First-principles data

Q: What does transition-state theory on r2SCAN+rVV10 give for the reaction Sc-O + H2O → Sc-OH + H-O of one molecule with one Sc-O bond in Sc$_2$O$_3$ in non-crystalline form (for cleavage of one 2.02 Å bond selected for a low transition-state energy, where the attacked Sc has 6 O neighbors and the departing O has 3 Sc neighbors, with angles of 98° and 123° to the bond at that O) (remark: not checked against measurements; a learned potential made the glass; other bonds change too; may be several orders of magnitude too high; the search is unsure in glasses with a metal; the attacked bond doesn't fully break; no tunnelling or back reaction)?
A: The log10(k/s⁻¹) at 25 °C, with the molecule already next to the bond is 12.3 and the lg r at 25 °C (reaction frequency r per bond in s⁻¹, gas uptake equilibrated at 1 bar) is 7.0.

Q: What does r2SCAN+rVV10 + harmonic transition-state theory on rescaled rev-vdW-DF2 geometries and vibrations give for inward hopping of H at the Ir (111) facet (1.7 H atoms per nm², from the lowest-energy adsorption site to the lowest-energy subsurface site at depth ≤ 2.15 Å, without tunneling)?
A: The log₁₀(k/s⁻¹) at 200 °C is -6.0, the log₁₀(k/s⁻¹) at 300 °C is -2.7 and the log₁₀(k/s⁻¹) at 400 °C is -0.4.

Task: estimate the BEEF-vdW + harmonic transition-state theory on rescaled rev-vdW-DF2 geometries and vibrations result for outward diffusive transport of H at the mixed Al–Rh termination of RhAl(110) (absorbed H (up to 2.15 Å deep) to adsorbed, each in its lowest-energy site, 1.3 atoms/nm², over-barrier hopping only) (remark: not checked against measurements).
Answer: log₁₀(k/s⁻¹) at 200 °C 13.0, log₁₀(k/s⁻¹) at 300 °C 13.1 and log₁₀(k/s⁻¹) at 400 °C 13.1

Task: estimate the transition-state theory on r2SCAN+rVV10 result for the reaction Ge-S + HF → Ge-F + H-S of one molecule with one Ge-S bond in GeS$_2$ in non-crystalline form (one site chosen for a low-lying TS, d(Ge–S) = 2.25 Å, ∠Ge–S–Ge = 104°, 4 S on the attacked Ge, 2 Ge on the leaving S) (remark: not checked against measurements; a learned potential made the glass; other bonds change too; may be several orders of magnitude too high; the highest of 2 saddles; rough, as the saddle's unstable mode wasn't resolved; a higher saddle may lie on the way; no tunnelling or back reaction).
Answer: log10(k/s⁻¹) at 25 °C, with the molecule already next to the bond 9.4

Q: What does transition-state theory on r2SCAN+rVV10 give for the reaction Si-C + HCl → Si-Cl + H-C of one molecule with one Si-C bond in amorphous organosilicate dielectric (SiCOH) with a CH$_2$ bridge fraction of 0.25 (model composition Si$_{32}$C$_{16}$O$_{48}$H$_{32}$) (at a typical Si–C linkage of 1.85 Å, target Si bonded to 2 O and 2 C, leaving C to 2 H and 2 Si, with Si–C–X angles of 110°, 110° and 111°) (remark: not checked against measurements; the glass is a bond-switching model; may be several orders of magnitude too high; no tunnelling or back reaction)?
A: The log10(k/s⁻¹) at 25 °C, with the molecule already next to the bond is -23.3 and the lg r at 25 °C (reaction frequency r per bond in s⁻¹, gas uptake equilibrated at 1 bar) is -23.3.

Task: estimate the rev-vdW-DF2 + harmonic transition-state theory result for outward diffusion of H at the Al-terminated θ-CuAl2(001) surface (the most weakly bound atom of an adsorbed layer of 9.6 H atoms/nm² (7 per cell), with the others left on the surface, from its most stable site up to 2.15 Å deep to that on the surface, no tunneling) (remark: not checked against measurements; the saddle leads to a state with another adatom moved).
Answer: log₁₀(k/s⁻¹) at 200 °C 9.5, log₁₀(k/s⁻¹) at 300 °C 10.2 and log₁₀(k/s⁻¹) at 400 °C 10.7

Q: What does transition-state theory on r2SCAN-D4//PBE0-D3(BJ) with Lindemann falloff give for the gas-phase reaction Al(C2H5)2F → AlH(C2H5)F + C2H4 (remark: the same calculation in ωB97M-V missed its lab check on main-group rates; the saddle lies below the separated products)?
A: The log₁₀ of the unimolecular rate constant k$_{uni}$ (s⁻¹) at 300 °C in 100 Pa of N$_2$ is 1.0.

Q: What does RPBE + harmonic transition-state theory on rescaled rev-vdW-DF2 geometries and vibrations give for outward diffusion of O at the Al-terminated RuAl(100) surface (1.4 O atoms/nm², from its most stable site 2.15 to 4.3 Å deep to that up to 2.15 Å deep) (remark: not checked against measurements)?
A: The log₁₀(k/s⁻¹) at 200 °C is -6.7, the log₁₀(k/s⁻¹) at 300 °C is -3.3 and the log₁₀(k/s⁻¹) at 400 °C is -0.9.

Q: What does r2SCAN+rVV10 + harmonic transition-state theory on rescaled rev-vdW-DF2 geometries and vibrations give for diffusion of subsurface B toward the Pt(111) surface (2.1 B/nm², most stable site at 2.15–4.3 Å depth → most stable site at depth ≤ 2.15 Å) (remark: not checked against measurements)?
A: The log₁₀(k/s⁻¹) at 200 °C is -1.7, the log₁₀(k/s⁻¹) at 300 °C is 0.9 and the log₁₀(k/s⁻¹) at 400 °C is 2.7.

Task: estimate the transition-state theory on ωB97M-V//PBE0-D3(BJ) with Lindemann falloff result for the gas-phase reaction Si(CH3)3(OC(CF3)(CHC(CF3)(O))) → Si(CH2)(CH3)(OC(CF3)(CHC(CF3)(O))) + CH4 (remark: this method missed its lab check on main-group rates).
Answer: log₁₀ of the unimolecular rate constant k$_{uni}$ (s⁻¹) at 300 °C in 100 Pa of N$_2$ -19.7

Q: What does transition-state theory on ωB97M(2)//PBE0-D3(BJ) with Lindemann falloff give for the gas-phase reaction Al(dmap)(CH3)2 → Al(CH3N(CH3)CHCH(CH3)O)(CH3) + CH4 (dmap: 1-dimethylamino-2-propoxide) (remark: the same calculation in ωB97M-V missed its lab check on main-group rates)?
A: The log₁₀ of the unimolecular rate constant k$_{uni}$ (s⁻¹) at 300 °C in 100 Pa of N$_2$ is -11.4.

Task: estimate the transition-state theory on CCSD(T)//PBE0-D3(BJ) with Lindemann falloff result for the gas-phase reaction Al(CH3CH(CH3)O)(CH3)2 → AlH(CH3)2 + CH3C(CH3)O (remark: the same calculation in ωB97M-V missed its lab check on main-group rates; the saddle lies below the separated products).
Answer: log₁₀ of the unimolecular rate constant k$_{uni}$ (s⁻¹) at 300 °C in 100 Pa of N$_2$ -0.3

Q: What does transition-state theory on r2SCAN+rVV10 give for the reaction B-O + H2O → B-OH + H-O of one molecule with one B-O bond in borosilicate glass with an atomic ratio B:Si = 4:15 (modeled as Si$_{30}$B$_8$O$_{72}$) (for cleavage of one typical 1.37 Å bond between the B under attack (bound to 3 O) and the departing O (bound to 1 B and 1 Si, bond angle 130°)) (remark: not checked against measurements; the glass is a bond-switching model; other bonds change too; may be several orders of magnitude too high; no tunnelling or back reaction)?
A: The log10(k/s⁻¹) at 25 °C, with the molecule already next to the bond is -8.1 and the lg r at 25 °C (reaction frequency r per bond in s⁻¹, gas uptake equilibrated at 1 bar) is -8.6.

Task: estimate the transition-state theory on PBE0-D3(BJ) with Lindemann falloff result for the gas-phase reaction SiI3OH → SiI2O + HI (remark: the same calculation in ωB97M-V missed its lab check on main-group rates; the saddle lies below the separated products).
Answer: log₁₀ of the unimolecular rate constant k$_{uni}$ (s⁻¹) at 300 °C in 100 Pa of N$_2$ -7.7

Q: What does r2SCAN+rVV10 + harmonic transition-state theory on rescaled rev-vdW-DF2 geometries and vibrations give for near-surface H diffusion into the Al-terminated Al$_3$Ta(110) slab (the most weakly bound atom of an adsorbed layer of 10.0 H atoms/nm² (7 per cell), with the others left on the surface, from its most stable site up to 2.15 Å deep to that 2.15 to 5 Å deep, no tunneling) (remark: not checked against measurements; a lower route may have been missed)?
A: The log₁₀(k/s⁻¹) at 200 °C is 1.8, the log₁₀(k/s⁻¹) at 300 °C is 3.9 and the log₁₀(k/s⁻¹) at 400 °C is 5.3.

Q: What does rev-vdW-DF2 + harmonic transition-state theory give for inward hopping of C at the Ru (10$\bar{1}$0) facet (1.4 C atoms per nm², from the lowest-energy adsorption site to the lowest-energy subsurface site at depth ≤ 2.15 Å) (remark: a lower route may have been missed)?
A: The log₁₀(k/s⁻¹) at 200 °C is 2.6, the log₁₀(k/s⁻¹) at 300 °C is 4.4 and the log₁₀(k/s⁻¹) at 400 °C is 5.7.